Calculated properties

PBEsol on r2SCAN+rVV10 geometries predicts that the perovskite compound PbTiO3 ((110) film at +2% biaxial strain, space group P1, pseudocubic axes a ≤ b) (remark: not checked against measurements) has a site-averaged aa component of the Pb Born effective charge tensor of 3.70 e, a mean Born charge of lead in the b direction of 3.47 e, a mean Z*_cc(Pb) of 3.70 e, a site-averaged aa component of the Ti Born effective charge tensor of 6.11 e, a mean Born charge of titanium in the b direction of 5.30 e and a mean Z*_cc(Ti) of 5.43 e.